Calculated properties

r2SCAN run on ν-dysprosium orthoborate, gap: HSE06, wavelength: 589, thickness: 500 (remark: 4f levels left out) finished: computed Kane energy at the minimum direct band gap = 0.20 eV
r2SCAN run on Mg3Te2Se (Cc) finished: computed Kane energy at the minimum direct band gap = 3.56 eV
r2SCAN+U run on CuV5O12 (C2) finished: computed Kane energy at the minimum direct band gap = 0.00 eV, computed blueshift of the optical absorption onset from the electronic band gap = 0.27 eV, birefringence value (Δn) at λ = 589 nm = 0.090, refractive index n (λ = 589 nm) = 2.40
r2SCAN+U run on Ba3Mo2O8 (C2) finished: computed Kane energy at the minimum direct band gap = 0.00 eV, computed blueshift of the optical absorption onset from the electronic band gap = 0.12 eV, birefringence value (Δn) at λ = 589 nm = 0.030, refractive index n (λ = 589 nm) = 2.19
r2SCAN run on Mg4CdTe5 (P3m1) finished: computed Kane energy at the minimum direct band gap = 7.30 eV
r2SCAN run on stibioclaudetite (SbAsO3) finished: computed Kane energy at the minimum direct band gap = 0.46 eV
r2SCAN run on Ba2Lu2O5 (Ima2) finished: computed Kane energy at the minimum direct band gap = 0.14 eV
r2SCAN+U run on CuNbO3F (P-1) finished: computed Kane energy at the minimum direct band gap = 0.00 eV, computed blueshift of the optical absorption onset from the electronic band gap = 0.12 eV, birefringence value (Δn) at λ = 589 nm = 0.426, refractive index n (λ = 589 nm) = 2.38
r2SCAN+rVV10 run on Ba4Ag4Si2Te9 (Pbam) finished: computed Kane energy at the minimum direct band gap = 0.04 eV
r2SCAN run on YScO3 (P63cm), gap: HSE06, wavelength: 589, thickness: 500 finished: computed Kane energy at the minimum direct band gap = 0.02 eV
r2SCAN run on LaBi7Ti6O24 (P1) finished: computed Kane energy at the minimum direct band gap = 0.02 eV
r2SCAN+rVV10 run on InAlSe3 (P61) finished: computed Kane energy at the minimum direct band gap = 1.78 eV
r2SCAN+rVV10 run on Cu2HgSiTeS3 (Cm) finished: computed Kane energy at the minimum direct band gap = 1.15 eV
r2SCAN+rVV10 run on chalcopyrite CuBS2 finished: computed Kane energy at the minimum direct band gap = 0.00 eV
r2SCAN run on Mg2SnGeP4 (I-4) finished: computed Kane energy at the minimum direct band gap = 0.00 eV
r2SCAN run on Nd2CdO2Se2 (P42/nmc) (remark: 4f levels left out) finished: computed Kane energy at the minimum direct band gap = 4.30 eV
r2SCAN+rVV10 run on Mg3ZnO4 (Pm-3m) finished: computed Kane energy at the minimum direct band gap = 9.51 eV
r2SCAN+rVV10 run on wurtzite magnesium monosulfide (P63mc) finished: computed Kane energy at the minimum direct band gap = 3.95 eV
r2SCAN run on BaTa2V2O11 (R-3m) finished: computed Kane energy at the minimum direct band gap = 0.07 eV
r2SCAN run on Ba2Nb2O7 (P-1), gap: G0W0, wavelength: 800, thickness: 500 finished: computed Kane energy at the minimum direct band gap = 0.28 eV
r2SCAN run on silicon(IV) selenide (Fdd2), gap: HSE06, wavelength: 589, thickness: 500 finished: computed Kane energy at the minimum direct band gap = 0.00 eV
r2SCAN run on Cu2CdSiTe4 (I-42m), gap: HSE06, wavelength: 589, thickness: 500 finished: computed Kane energy at the minimum direct band gap = 3.56 eV
r2SCAN run on Hg2ZnS3 (Cmc21), gap: HSE06, wavelength: 589, thickness: 500 finished: computed Kane energy at the minimum direct band gap = 5.14 eV
r2SCAN+U+rVV10 run on RbMoBr3Cl3 (Cm) finished: computed Kane energy at the minimum direct band gap = 0.12 eV, computed blueshift of the optical absorption onset from the electronic band gap = 0.01 eV